We ran PBEsol+DMFT on VSn2Se6 (vanadium tin selenide) (P-31m, #162) and found that its largest lasting moment of a d shell in the paramagnet is 0.661 μB, its largest instantaneous moment of a d shell is 1.943 μB and its mass enhancement of the quasiparticles is 1.390. We ran PBEsol+DMFT on the W-Pt-Ni compound W2Pt4Ni3 (C2/m, #12) and found that its largest lasting moment of a d shell in the paramagnet is 0.085 μB, its largest instantaneous moment of a d shell is 1.039 μB and its mass enhancement of the quasiparticles is 1.189. We ran PBEsol+DMFT on Cr3OsS4 (chromium osmium sulfide) (P-1, #2) and found that its largest lasting moment of a d shell in the paramagnet is 0.264 μB, its largest instantaneous moment of a d shell is 2.006 μB and its mass enhancement of the quasiparticles is 1.192. We ran PBEsol+DMFT on VOF3 (vanadium oxytrifluoride) (Cmc21, #36) and found that its largest lasting moment of a d shell in the paramagnet is 0.000 μB and its largest instantaneous moment of a d shell is 1.387 μB.